Calculated properties

With HSE06 on r2SCAN geometries, we obtain for a Ga atom (bonded to 4 O at 1.82 to 1.93 Å) in amorphous In-Ga-O with In:Ga = 1:5 (defect-free, quenched sample 5) (remark: such values missed their lab check; a learned potential made the glass) a quadrupole coupling C_Q of ⁷¹Ga of -19.3 MHz.
With ωB97M-V/C-PCM//B3LYP-D4, we obtain for OH⁻-induced Si–O bond scission in Si(CH₃)(OH)₂–OSiH₃ (low-k OSG cluster model) in aqueous solution (4 further explicit waters, etchant at 1 mol/L, associative path) (remark: this method missed its lab check; the change with temperature is unreliable) a log10 of the Eyring rate per bond in s⁻¹ (80 °C, 1 mol/L of etchant) of 3.9.
Calculations on the surface reaction Si₂H₆* → SiH₃SiH₂* + H* on the (110) face of CsCl-type RuSi with mixed Ru–Si termination and 6.2 preadsorbed CO per nm² (0.97 nm² cell) with RPBE//rev-vdW-DF2 (remark: the saddle has no imaginary mode on a rigid slab; it binds differently on the clean surface; the top lies below the separated reactants or products) yield an energy of the transition state less that on the clean surface, both relative to the gas of 1.78 eV.
Calculations on the reaction O(g) → O(surface) on rearranged form of bare C54-TiSi2(001), after adsorbing 23.0 O per nm² (1.57 nm² cell) with rev-vdW-DF2//r2SCAN+rVV10 (remark: not checked against measurements; a rebuilt layer, which a real surface needn't reach) yield a mean reaction energy (from zero up to this coverage) of -7.24 eV.
With RPBE//rev-vdW-DF2, we obtain for the reaction Ta(NH2)Cp(CO)2* → TaCp(CO)2* + NH2* on N-terminated ε-TaN(10-11) (remark: further bonds break past the saddle) an activation barrier from the adsorbed reactant of 0.43 eV.
With DD-PBE0 on r2SCAN geometries, we obtain for an extra Ir atom in hydrogenated amorphous silicon carbide (SiC:H) with 42% H (charge 0, mean over cells' lowest sites) (remark: not checked against measurements; the glass is a bond-switching model; charge or spin leaves the guest in some cells) a solution energy (against a free Ir atom) of -5.69 eV.
Calculations on reacted EtCOOH (split into C3H5O2 (on Hf) and H (on O)) on bare, unpassivated (1̄11) surface of the monoclinic polymorph of HfO₂ (coverage 0.76 per nm²) with r2SCAN on r2SCAN+rVV10 geometries (remark: other products may be lower) yield a shift of the vacuum level by the adsorbate (relative to the adsorbate-free surface) of -0.54 eV.
Calculations on the recoil ejection of H from the surface of clean Si(100)-p(2×2) buckled-dimer surface after addition of 5.1 HCl per nm² (kick along the outward normal to the H atom, which has 1 H-Si bond to the surface and lies 0.81 Å below the highest atom, 1.18 nm² cell at 0 K, one trajectory after a recoil of 3.906 eV) with r2SCAN molecular dynamics yield a greatest force pulling the H back of 2.94 eV/Å, a rise of the H at the greatest force of 0.71 Å, an angle of its flight from the normal (as the H comes clear) of 30 degrees, a kinetic energy of its lateral motion (as the H comes clear) of 0.04 eV, a kinetic energy of the slab (as the H comes clear) of 0.14 eV and a largest displacement in the slab (as the H comes clear) of 1.42 Å.
With DD-r2SCAN, we obtain for a Cu substitutional on Ga (CuGa) in CuAu-type In₀.₅Ga₀.₅As (net spin 1 μB at charge -1 and 0 μB at charge -2) a mass-weighted displacement ΔQ between the charge states (-1/-2) of 2.13 amu^½ Å and a largest displacement of an atom between the charge states (-1/-2) of 0.07 Å.
Calculations on a Ge substitutional on As (GeAs) in ordered AlSb₀.₇₅As₀.₂₅ (space group P4̄3m) (an ordered alloy, with the pure elements as reservoirs) with rev-vdW-DF2 with HSE06 band edges (remark: not checked against measurements) yield a formation energy with Fermi level in mid gap of 1.15 eV and a most stable charge with Fermi level in mid gap of -1 e.
With TASK on r2SCAN geometries, we obtain for antimony-doped diamond (Fd-3m, 0.781% of C sites substituted, 1.4×10²¹ cm⁻³) (periodic array of neutral dopants, at the undoped r2SCAN lattice, no spin-orbit coupling) (remark: not checked against measurements) a shift of the valence band edge on doping (aligned at the host's cores) of 0.070 eV, a spectral weight kept by the valence band edge of 94 %, a share of the valence band edge on Sb of 4.0 %, a shift of the conduction band edge on doping (aligned at the host's cores) of -0.108 eV, a spectral weight kept by the conduction band edge of 96 % and a share of the conduction band edge on Sb of 6.8 %.
With DD-r2SCAN, we obtain for the Ta-Ga pair (TaSn–GaSn) in rutile SnO₂ (in its lowest form at each charge) (remark: not checked against measurements) a relaxation volume (charge +1, Fermi level at the valence band top) of -5.0 Å³ and a relaxation volume (charge +1, Fermi level at the conduction band bottom) of 3.7 Å³.
With PBEsol on HSE06 geometries, we obtain for the vacancy-Ge pair (VO–GeY) in cubic Y₂O₃ (charge 0, spin 1/2, on the Y site with 6 O at a mean 2.28 Å, about C1 symmetry, nucleus: Y with 5 O at 2.21 to 2.30 Å, 3.79 Å from the atom with the most spin) (remark: this charge is never the stable one) a net spin on the atom (in its Voronoi cell) of 0.153 electrons.
With transition-state theory on RPBE with PBEsol's prefactor, we obtain for a single Fe adatom at an A step (with a square microfacet) of Rh(111) (remark: the same calculation in r2SCAN+rVV10 missed its lab check on barriers) a rate per path of hopping on the terrace (25 °C) of 2.2e+09 s⁻¹, a rate per path of hopping on the terrace (100 °C) of 9.3e+09 s⁻¹, a rate per path of hopping on the terrace (250 °C) of 4.8e+10 s⁻¹ and a rate per path of hopping on the terrace (400 °C) of 1.2e+11 s⁻¹.
With TASK, we obtain for a phosphorus vacancy near the interface of Al₂O₃ with the In-terminated (001) surface of InP (1.9 Å into the InP from interface 2, the lower cation-terminated (001) face of InP against Al2O3, at a site bonded to 4 In) (remark: one site in one model; a metastable level in HSE06; the same calculation in HSE06 missed its lab check) a transition level above valence band of InP (-1/-2) of 1.63 eV and a transition level above valence band of InP (-2/-3) of 1.72 eV.
With r2SCAN+rVV10, we obtain for the band of the wag of SiH2 bonded to two O (mixed with the antisymmetric Si-O stretch of O bonded to Ga and Si; one mode per cell) at the reacting site after the step O-H* + O-SiH3* → (O)2SiH2* + H2 (earlier: SiH3(NiPr2) binds at O-H and loses NiPr2 as HNiPr2) on amorphous InGaZnO4 with 6.9 OH per nm² (1.2 nm² cell) (remark: such values missed their lab check in r2SCAN+rVV10; one small patch, and a learned potential made the glass; the product may have lower forms) a harmonic wavenumber of 938 cm-1.
Calculations on a free-standing (101) film of 4 cation layers cut from polar orthorhombic (Pca21) Hf0.5Zr0.5O2 (polar axis c, Hf and Zr in alternate planes, bare) with r2SCAN+rVV10 (remark: not checked against measurements; it may have no barrier to the lower form; only metastable) yield a vacuum level at the polarization's positive face minus that at its negative face of -0.95 eV.
With HSE06, we obtain for Ga replacing As near the interface between an Al₂O₃ overlayer and In₀.₅Ga₀.₅As(110) (3.1 Å into the In0.5Ga0.5As from interface 1, the upper (110) face of In0.5Ga0.5As against Al2O3, at a site bonded to 2 Ga + 2 In) (remark: one site in one model) a net spin moment (charge state -2) of 0.00 μB, a length of the Ga atom's shortest bond, to Ga (charge state -2) of 2.342 Å and an intrinsic atomic orbital (IAO) charge of the Ga atom (charge state -2) of -0.49 e.
With RPBE on r2SCAN geometries, we obtain for Sn substituting for Ru in amorphous Ru₈₀P₂₀ (mean over sites) (remark: the same calculation in r2SCAN missed its lab check; a learned potential made the glass; some hops end in hardly any well; only 2 sites gave a value; sites were chosen for an easy hop of the host's atom) an activation energy of the vacancy hop relative to Ru's own (barrier difference less binding) of -0.67 eV.
Calculations on Pt on Si's site in 4H-SiC (space group P63mc) (4H polytype, charge -2, spin 1, on the hexagonal site of Si, about C3v symmetry, nucleus: C with 4 Si at 1.87 to 1.90 Å, 4.78 Å from the atom with the most spin, mean of 6 alike) with HSE06 (remark: the ground state is unsure) yield an isotropic ¹³C hyperfine coupling a of 9.52 MHz, an axial ¹³C hyperfine coupling b (A∥ = a + 2b) of 1.41 MHz, a net spin on the atom (in its Voronoi cell) of 0.025 electrons, a net s spin on the atom (in its PAW sphere) of 0.003 electrons and a net p spin on the atom (in its PAW sphere) of 0.014 electrons.
With r2SCAN, we obtain for an interfacial N dangling bond backed by three Ga, with F added, in SiO₂ on the polar faces of GaN (1.0 Å into the GaN from interface 2, the N face, (000-1), of GaN against SiO2) (remark: one site in one model; shallow levels aren't counted; a lower structure may be missing; the passivant doesn't stay bonded at the defect; the defect moves or rebonds away from this site) a stable charge with the Fermi level at the VBM of GaN of 0.00 e and a stable charge with the Fermi level at the CBM of GaN of -2 e.
With binary-encounter-Bethe (BEB) theory on G0W0 levels//ωB97X-D3(BJ), we obtain for gaseous InMe2(NCO) (name: (isocyanato)dimethylindium) (remark: not checked against measurements) a total electron-impact ionization cross section at 70 eV of 15.3 Å², a total electron-impact ionization cross section at 100 eV of 15.2 Å², a total electron-impact ionization cross section at 200 eV of 12.6 Å², a total electron-impact ionization cross section at 500 eV of 7.67 Å² and a total electron-impact ionization cross section at 1000 eV of 4.74 Å².
Calculations on Cu on Zn's site next to a vacancy of Zn in wurtzite ZnO (space group P63mc) (net spin 3 μB at charge 0 and 2 μB at charge -1) with DD-r2SCAN (remark: a lower electronic state was found; such values missed their lab check) yield an emission width at 0 K (electron capture at charge 0) of 0.46 eV.
Calculations on an O atom (bonded to 3 Ga; 2.82 Å from the defect) at interstitial H (charge +1; as a hydroxyl; nearest metals Ga at 2.4 Å, Ga at 2.5 Å, Ga at 2.8 Å, Ga at 3.0 Å and Ga at 3.1 Å) in amorphous Ga₂O₃ with HSE06 on r2SCAN geometries (remark: such values missed their lab check; a learned potential made the glass; includes a lasting rearrangement of the glass) yield a quadrupole coupling C_Q of ¹⁷O of 5.29 MHz.